First-principles data

compound; space group; case; functional; remark; result
hydroxylated monoclinic HfO2(-111), with 2.3 terminal OH and 2.3 bridging OH per nm²; -; "surface Hf atom (bonded to 6 O, and to N of the adsorbate; 1.5 Å below the adsorbate-free surface's top heavy atom) beside the adsorbed product of the step O-H* + SiH2(NEt2)2 → O-SiH2(NEt2)* + HNEt2, coverage 0.76 per nm²"; PBEsol ΔSCF on r2SCAN+rVV10 geometries; "its lab check passed, but had no case like this; its calibration, in a metal, may not carry over; the product may have lower forms; less sure for a transition metal in a compound"; core-level Hf 4f7/2 binding energy (from the vacuum level of the adsorbate-free surface, calibrated to one measured line) 21.15 eV
H-saturated diamond(111) with a single H bonded to each surface C atom; -; ordered monolayer of the alkene C14H28 (C-H* + R-CH=CH2 → C-CH2CH2R*, R = dodecyl), 5.21 molecules per nm², 2 per cell; BEEF-vdW on rev-vdW-DF2 geometries; "this kind of calculation missed its lab check; such changes were mostly too negative"; change in work function on coating (the step in the vacuum level, with no band bending) -0.43 eV
cubic yttrium oxide; -; pair made of fluorine replacing oxygen and hafnium replacing yttrium, in its lowest form at each charge; DD-r2SCAN; not checked against measurements; "lowest principal value of the elastic dipole (positive if it expands the crystal) (charge 0) -4.9 eV; middle principal value of the elastic dipole (positive if it expands the crystal) (charge 0) -1.9 eV; highest principal value of the elastic dipole (positive if it expands the crystal) (charge 0) -1.2 eV"
atomic O on Cp-precovered Ir(111) (1.2 Cp/nm²); -; 1.61 nm² cell; rev-vdW-DF2; this method missed its lab check on clean surfaces; formation energy (against H2O(g) and H2(g)) 0.48 eV
the gas-phase protolysis WH(CH3O)Cp2 + CH3OH → W(CH3O)2Cp2 + H2; -; -; r2SCAN-D4//ωB97X-D3(BJ); the same calculation in ωB97M-V missed its lab check on transition metals' reaction enthalpies; reaction enthalpy at 298 K -10.9 kJ/mol
amorphous gallium zinc oxide with an atomic Ga:Zn ratio of 1:5; -; "O atom (bonded to 4 Zn; 3.30 Å from the defect) at an O vacancy holding two H (charge 0; as two H on metals; the missing O was bonded to 4 Zn; nearest metals Zn at 2.0 Å, Zn at 2.1 Å, Zn at 2.4 Å, Zn at 2.8 Å and Zn at 2.9 Å)"; r²SCAN; "not checked against measurements; a learned potential made the glass; includes a lasting rearrangement of the glass; with the core hole its sign may differ"; "initial-state O 1s binding-energy shift (relative to its element's mean in the defect-free film) 0.36 eV; initial-state O 1s binding-energy shift (relative to the same atom without the defect) 0.28 eV"
Mo(PF3)6 adsorbed on Si-terminated tetragonal MoSi2(112) precovered with 3.6 I per nm²; -; 1.65 nm² cell; optB88-vdW//rev-vdW-DF2; the same calculation in rev-vdW-DF2 missed its lab check on clean surfaces; "adsorption energy (negative if bound) -0.92 eV; change in adsorption energy from the clean surface (positive if weaker) -0.18 eV"
B4 zinc oxide; -; pair made of silver replacing zinc and a zinc vacancy, in its lowest form at each charge; HSE06; not checked against measurements; "lowest principal value of the elastic dipole (positive if it expands the crystal) (charge -2, Fermi level at the valence band top) 2.7 eV; middle principal value of the elastic dipole (positive if it expands the crystal) (charge -2, Fermi level at the valence band top) 6.6 eV; highest principal value of the elastic dipole (positive if it expands the crystal) (charge -2, Fermi level at the valence band top) 9.1 eV"
the reaction SiH4* + Cl* → SiH3* + HCl* on Si-terminated MnP-type RhSi(011) (axes b < a < c) precovered with 8.8 Cl per nm²; -; 1.58 nm² cell; optB88-vdW//rev-vdW-DF2; "the same calculation in rev-vdW-DF2 missed its lab check on clean surfaces' barriers; DFT didn't follow the whole path; it binds differently on the clean surface"; energy of the transition state less that on the clean surface, both relative to the gas 0.73 eV
In2O3 (Ia-3) with Zr on 1.56% of the In sites (4.8×10²⁰ cm⁻³); -; periodic array of neutral dopants, site beside 6 O, at the undoped r2SCAN lattice, site symmetry 2, no spin-orbit coupling; r²SCAN; "not checked against measurements; another form is close in energy, and other methods may prefer it"; Fermi level above the conduction band edge (undoped host with as many electrons in jellium) 0.846 eV
amorphous indium gallium zinc oxide with an atomic ratio of In:Ga:Zn = 5:1:6; -; In atom (bonded to 6 O at 2.10 to 2.27 Å), defect-free, quenched sample 6; HSE06 on r2SCAN geometries; "such values missed their lab check, which had only other elements; a learned potential made the glass"; quadrupole coupling C_Q of ¹¹⁵In -68 MHz
amorphous SiO2/amorphous InGaZnO4 heterostructure; -; "In atom (bonded to 5 O at 1.96 to 2.47 Å; 5.2 Å from the defect's centre; 0.3 Å into the amorphous SiO2 from the interface) at an O vacancy with added N (charge +5; 0.9 Å into the amorphous InGaZnO4 from the interface) in a stack"; PBEsol ΔSCF on HSE06 geometries; "atoms' shifts narrowly missed their lab check; one small model of the interface; includes a wider rearrangement of the stack; an unsure alignment; atoms move off their sites"; "core-level In 3d binding-energy shift (relative to the same atom without the defect) 1.18 eV; initial-state part of the In 3d shift (relative to the same atom without the defect) 1.26 eV; final-state (screening) part of the In 3d shift (relative to the same atom without the defect) -0.08 eV"
amorphous In-Ga-Zn oxide (In:Ga:Zn = 1:3:2); -; "Zn atom (bonded to 5 O; 3.74 Å from the defect) at an O vacancy (charge 0; the missing O was bonded to 2 Ga and 2 Zn; nearest metals Zn at 1.5 Å, Ga at 1.5 Å, Zn at 2.3 Å, Ga at 2.3 Å and Ga at 3.5 Å)"; LAK on r2SCAN geometries; "such values missed their lab check; a learned potential made the glass"; quadrupole coupling C_Q of ⁶⁷Zn 7.1 MHz
shorted FeCAP made of (111)-oriented Pca21 Hf0.5Zr0.5O2 and Ru(0001) electrodes; -; 6 cation planes thick, ordered alloy, hcp Ru strained to fit the film, abrupt single-domain model, polarization counted from cubic fluorite, with Pt in place of the metal of the electrode's first plane at its top interface, polarized toward the top interface; r2SCAN+rVV10; the same calculation in HSE06 missed its lab check; "electron barrier (interface that the polarization points away from) 1.83 eV; electron barrier (interface that the polarization points toward) 2.11 eV; hole barrier (interface that the polarization points away from) 2.76 eV; hole barrier (interface that the polarization points toward) 2.49 eV"
Ta4N5; I4/m; gallium replacing tantalum, rich limits set by the pure elements or spontaneous vacancies, ignoring other compounds; RPBE on r2SCAN geometries; not checked against measurements; "solution energy (Ta-rich, Ga from bulk Ga) 3.07 eV; solution energy (N-rich, Ga from bulk Ga) 1.30 eV"
amorphous indium gallium oxide with an atomic In:Ga ratio of 2:1; -; "In atom (bonded to 5 O; 3.58 Å from the defect) at interstitial H (charge -1; as a hydroxyl; nearest metals In at 2.6 Å, In at 2.6 Å, Ga at 2.8 Å, Ga at 2.9 Å and In at 2.9 Å)"; HSE06 on r2SCAN geometries; "such values missed their lab check, which had only other elements; a learned potential made the glass; it may ionize in a larger cell; metals trap two of the electrons, and in HSE06 such forms are almost never as stable as charge +1; includes a lasting rearrangement of the glass; the sign means little, as η is near 1"; quadrupole coupling C_Q of ¹¹⁵In -108 MHz
bilayer of GaSe-type Ga2SeTe (Te-Ga-Ga-Se from the bottom) on SnSe2 midway between AbC AbbA and AbC BccB stacking; -; sites lettered from the bottom, anions in capitals, strained to a common lattice; rev-vdW-DF2; "not checked against measurements; rough, as the gap is nearly or fully closed"; electrostatic potential step (vacuum above minus below) 114.8 mV
hydroxylated anatase TiO2 (001) facet with 4.7 singly coordinated OH groups per nm²; -; "surface O atom (bonded to 2 Ti, and to Zr of the adsorbate; 1.2 Å below the adsorbate-free surface's top heavy atom; one of 2 alike) beside intact adsorbed ZrCl4, coverage 0.78 per nm²"; r2SCAN+rVV10; the real surface's full reconstruction is left out; "shortest bond length O-Ti 1.88 Å; longest bond length O-Ti 2.06 Å; bond length O-Zr (to the adsorbate) 2.17 Å"
decomposition of SiH3Cl* to SiH3* + Cl* on Ni/Si-terminated NiSi(111) preloaded with 1.9 (Cp)/nm²; -; 1.54 nm² cell; RPBE//rev-vdW-DF2; "not checked against measurements; an adsorbed state may be short-lived"; reaction energy (each species adsorbed separately) -1.41 eV
ordered Mg0.125Zn0.875Se; F-43m; phosphorus replacing zinc, an ordered alloy, on the 24g site with 4 Se neighbours at a mean 2.46 Å; r2SCAN with HSE06 band edges; -; "zero phonon line (hole capture at charge 0) 1.60 eV; relaxation energy (hole capture at charge 0) 0.83 eV; mean phonon energy (hole capture at charge 0) 12 meV; lower bound on the Huang Rhys factor (hole capture at charge 0) 70.6; classical barrier to nonradiative capture (hole capture at charge 0) 0.18 eV; emission width at 300 K (hole capture at charge 0) 0.49 eV"
wurtzite ZnO with Cd on 25% of the cation sites; -; (0001) film at -2% biaxial strain, one quasi-random Zn36Cd12O48 cell, uniform polarization reversal through the layered hexagonal structure; PBEsol; not checked against measurements; "switching barrier 301.4 meV per formula unit; energy of the reversed state relative to the start, with the dopants left in place 0.7 meV per formula unit"
Ta4N3; I4/mmm; Ru on Ta's site, vacancy-ordered rock-salt structure, the lowest of the inequivalent sites; r²SCAN; "not checked against measurements; the ideal crystal is unstable in this method"; solution energy (against bulk Ru and bulk Ta) 2.28 eV
amorphous indium gallium zinc oxide with an atomic ratio of In:Ga:Zn = 2:3:1; -; "In atom (bonded to 5 O; to 6 O without the defect; 2.54 Å from the defect) at an O vacancy (charge +2; the missing O was bonded to 1 In, 2 Ga and 1 Zn; nearest metals Zn at 2.2 Å, Ga at 2.3 Å, Ga at 2.3 Å, In at 2.5 Å and Ga at 3.3 Å)"; r²SCAN; "not checked against measurements; a learned potential made the glass; includes a lasting rearrangement of the glass; without the cell's charged background, about 0.2 eV higher per unit of positive charge; with the core hole its sign may differ"; "initial-state In 1s binding-energy shift (relative to its element's mean in the defect-free film) 0.16 eV; initial-state In 1s binding-energy shift (relative to the same atom without the defect) 0.40 eV"
BN (boron nitride); F-43m; pair made of carbon replacing boron and oxygen replacing nitrogen, charge +1, spin 1/2, about C3v symmetry, nucleus: B with 4 N at 1.56 Å, 4.84 Å from the atom with the most spin, mean of 3 alike; DD-PBE0 on HSE06 geometries; -; "isotropic ¹¹B hyperfine coupling a 1.11 MHz; axial ¹¹B hyperfine coupling b (A∥ = a + 2b) 0.26 MHz; quadrupole coupling eQVzz/h of ¹¹B -0.09 MHz; net spin on the atom (in its Voronoi cell) 0.002 electrons"
PdH(hfac) + e⁻ → PdH + hfac⁻ (gas-phase DEA); -; hfac: hexafluoroacetylacetonato; ωB97M-V//ωB97X-D3(BJ); not checked against measurements; thermochemical threshold energy at 0 K -1.29 eV
Ta2Si (ditantalum silicide); I4/mcm; free-standing (110) slab, 1.6 nm thick,, 15 atomic layers, both faces Ta-terminated and cut 0.75 Å above the next Si layer, 300 K, current along [001]; r²SCAN; not checked against measurements; "ballistic conductance per width 12.9 G₀/nm; ballistic conductance per cross-sectional area 0.626 ×10¹⁵ S/m²; ratio to the bulk's ballistic conductance per area 1.21; ratio to the bulk's conductivity (at the same constant relaxation time) 1.04"
AlN(10-10), with one OH on each top Al and one H on each top N; -; band of the O-H stretch of weakly hydrogen-bonded OH bonded to Al (one mode per cell) at the reacting site after the step O-H* + Hf(NMe2)4 → O-Hf(NMe2)3* + HNMe2, 0.9 nm² cell; PBEsol; the product may have lower forms; mean length of the stretching bonds 0.973 Å
SnF4(001) surface; -; ligand transfer F* + Sn(acac)2 → acac* + SnF(acac), which hands acac to a top Sn atom (originally bonded to 6 F), 1.65 nm² cell; ωB97M-V//r2SCAN+rVV10; not checked against measurements; "reaction energy (from the separated reactants to the separated products) -0.83 eV; reaction energy (from the separated reactants to the adsorbed products, before desorption) -1.79 eV; desorption energy of the gaseous product 0.96 eV"
wet-chemical oxidation of the Ge-Ge bond in a Ge(GeH3)(OH)2-GeH3 cluster representing germanium by aqueous PAA (peracetic acid); -; 3 further explicit waters, etchant at 1 mol/L, multistep oxidation; ωB97M-V/C-PCM//B3LYP-D4; "this method missed its lab check; B3LYP-D4 and ωB97M-V disagree, so the saddle may be misplaced; probably too high, as this functional overestimates saddles with a long O-O bond; ωB97M-V's barriers for Ge and SiGe are far above those from measured etch rates"; "Gibbs energy barrier at 25 °C (largest rise from the reactants or any minimum reached first) 110.1 kJ/mol; log10 of the Eyring rate per bond in s⁻¹ (25 °C, 1 mol/L of etchant) -6.5"
fluorinated bixbyite In2O3(111) with 3.4 F/nm²; -; reaction In(NH2)2* + F* + NH3(g) → In(NH2)3* + HF(g) at a top In atom (originally bonded to 3 O and 3 F), 1.78 nm² cell; rev-vdW-DF2//r2SCAN+rVV10; not checked against measurements; reaction energy of the ligand's uptake 0.82 eV
single WS2 sheet; -; one impact of a neutral 5 eV Cl atom, incident along the normal, on a line that passes 0.49 Å from S at the top and 1.42 Å from W 1.6 Å below the top, slab at 0 K; PBEsol molecular dynamics; "not checked against measurements; one trajectory, not a mean"; "kinetic energy of the reflected Cl 0.77 eV; share of its energy that the reflected Cl keeps 15.5 %"
clean Au(111) slab; -; etch step CF4(g) → CF3 (on 1 Au) + F (on 3 Au) (CF4 breaking its C-F bond), 1.16 nm² cell; rev-vdW-DF2//r2SCAN+rVV10; not checked against measurements; "activation barrier (from the adsorbed state) 2.66 eV; transition-state energy (relative to the separated reactants) 2.53 eV; reverse barrier 1.21 eV; overall barrier (largest rise from any state to a later one) 2.66 eV"